Computed values

Crystal	Space group	Theory	Result
C12H10CuN12	P-1	r2SCAN+rVV10	electron effective mass along a direction 13° from [100] 20 mₑ
Mn7F18	P-1	r2SCAN+U	electron effective mass along a direction 8° from [100] 2.4 mₑ; electron effective mass me* at 11° to [111] 6.7 mₑ
SrCrTiP3O12	R3c	r2SCAN+U	in-plane (ab) electron effective mass 9.4 mₑ; effective mass of electrons along the crystallographic c axis 7.5 mₑ
C12H16N2O2S	P-1	r2SCAN+rVV10	effective mass of conduction electrons along a direction inclined 23° to the reciprocal lattice vector a* 3.0 mₑ; effective electron mass along a direction 8° from [010] 6.5 mₑ; electron effective mass along a direction 5° from the reciprocal axis c* 24 mₑ
LuO2H2Br	Pnma	r2SCAN+rVV10	electron effective mass along the b axis 0.88 mₑ; electron effective mass me* along the a direction 1.0 mₑ; effective mass of electrons along the crystallographic c axis 1.6 mₑ
C3H5Cl3MnN2	C2/c	r2SCAN+rVV10	electron effective mass along the b axis 3.8 mₑ; electron effective mass me* at 4° to [10−1] 48 mₑ
MoAlInO6	P4_2nm	r²SCAN	in-plane (ab) electron effective mass 1.9 mₑ; effective mass of electrons along the crystallographic c axis 0.74 mₑ
RbTlPdCl4	Pmmm	r2SCAN+rVV10	electron effective mass along the b axis 0.76 mₑ; effective mass of electrons along the crystallographic c axis 0.83 mₑ; electron effective mass me* along the a direction 7.1 mₑ
Hf2CN4	P-3m1	r²SCAN	in-plane (ab) electron effective mass 0.65 mₑ; effective mass of electrons along the crystallographic c axis 3.8 mₑ
RuAcRa2O6	C2/m	r²SCAN	electron effective mass along the b axis 0.78 mₑ; effective mass of electrons along the crystallographic c axis 0.82 mₑ; effective electron mass along a* 13 mₑ
CrInNa2F8	Cmmm	r2SCAN+U	effective mass of electrons along the crystallographic c axis 2.2 mₑ; electron effective mass along the b axis 19 mₑ
FrSeF6	R-3m	r²SCAN	in-plane (ab) electron effective mass 6.3 mₑ; effective mass of electrons along the crystallographic c axis 7.7 mₑ
SnRb4O4	P-1	r²SCAN	effective mass of conduction electrons along a direction inclined 5° to the reciprocal lattice vector a* 0.42 mₑ; electron effective mass along a direction 12° from the reciprocal axis c* 0.43 mₑ; effective electron mass along a direction 13° from [010] 0.44 mₑ
NpCa2LiSe4	P2/m	r2SCAN+rVV10	electron effective mass along the b axis 0.11 mₑ; me* along [101] 0.34 mₑ; me* along [10−1] 4.0 mₑ
CrRbP2O7	P2_1/c	r2SCAN+U	electron effective mass along the b axis 2.0 mₑ; electron effective mass me* along the a direction 4.7 mₑ
In2Pb3Br8	C2/m	r2SCAN+rVV10	electron effective mass along the b axis 0.40 mₑ; electron effective mass me* at 19° to [101] 0.51 mₑ; electron effective mass me* at 22° to [10−1] 1.0 mₑ